DFT results

Within r²SCAN, I substituting for Te (site 2 of 4) in a sheet of TaMoTe4 (1 in 24) is found to have an electronic DOS in a window of about ±0.4 eV centered on the Fermi energy of 0.386 states/eV per atom.
Within PBEsol, a neutral palladium-on-hafnium antisite (next to 6 Hf, 4 Pd and 5 Si) in Hf₃PdNiSi₃ (Amm2) (calculated in a cell of 48 atoms) is found to have an electronic DOS in a window of about ±0.4 eV centered on the Fermi energy of 0.445 states/eV per atom.
A neutral aluminum-on-cobalt antisite (site 1 of 2) in Ru₂Co₃NiAl₆ (Pmmm) (calculated in a cell of 24 atoms) was studied in HSE06, where its electronic DOS in a window of about ±0.4 eV centered on the Fermi energy equals 0.194 states/eV per atom, its spin polarization around the Fermi energy equals 12.07 %, its total magnetization of the cell equals 3.85 μB and its largest single-site spin moment (m_max) equals 1.457 μB.
Within HSE06, an iridium atom occupying a rhodium lattice site in HfRhNi₄ (F4̄3m) (1 of 4 replaced) is found to have an electronic DOS in a window of about ±0.4 eV centered on the Fermi energy of 0.628 states/eV per atom.
Within LDA, a neutral palladium-on-copper antisite (next to 1 As, 5 Cu and 8 Pd) in Pd₄Cu₃As (I4/mmm) (calculated in a cell of 32 atoms) is found to have an electronic DOS in a window of about ±0.4 eV centered on the Fermi energy of 0.415 states/eV per atom.
Pd₁₃Cu₃ (Amm2) was studied in r²SCAN, where its electronic DOS in a window of about ±0.4 eV centered on the Fermi energy equals 1.385 states/eV per atom.
Within PBEsol, a neutral nickel-on-silicon antisite in CeNi₉Si₂ (I4₁/amd) (calculated in a cell of 24 atoms) is found to have an electronic DOS in a window of about ±0.4 eV centered on the Fermi energy of 1.387 states/eV per atom.
AlB2-type YSi₂ was studied in SCAN, where its electronic DOS in a window of about ±0.4 eV centered on the Fermi energy equals 0.517 states/eV per atom.
Mo5Ag2 (I4/mmm) was studied in HSE12s (remark: doubtful: the cell's symmetry or starting geometry may have kept it from a lower structure), where its electronic DOS in a window of about ±0.4 eV centered on the Fermi energy equals 0.680 states/eV per atom.
Ca₂LaIr (Pnma) was studied in r2SCAN+SOC, where its electronic DOS in a window of about ±0.4 eV centered on the Fermi energy equals 0.786 states/eV per atom.
Within r²SCAN, Au substituting for Zn (next to 4 Ag and 8 Zn) in Ag4Zn5 (I4/mmm) (1 in 15) (remark: doubtful) is found to have an electronic DOS in a window of about ±0.4 eV centered on the Fermi energy of 0.247 states/eV per atom.
Within HSE06, Al substituting for C (site 1 of 3) in Cu2C3S3 (P-1) (1 in 12) is found to have an electronic DOS in a window of about ±0.4 eV centered on the Fermi energy of 0.171 states/eV per atom.
Within EV93, a strontium atom occupying a barium lattice site (next to 8 As and 6 Pd) in Ba₂Pd₃As₃ (Immm) (1 of 8 replaced) is found to have an electronic DOS in a window of about ±0.4 eV centered on the Fermi energy of 0.360 states/eV per atom.
Within LDA, Ti2InAl (P4/mmm) is found to have an electronic DOS in a window of about ±0.4 eV centered on the Fermi energy of 0.848 states/eV per atom.
Sr₂ZnGa₃Al₄ (P4̄m2) was studied in PBEsol, where its electronic DOS in a window of about ±0.4 eV centered on the Fermi energy equals 0.253 states/eV per atom.
D024 TiPd₃ (P6₃/mmc) was studied in PBEsol, where its electronic DOS in a window of about ±0.4 eV centered on the Fermi energy equals 0.473 states/eV per atom.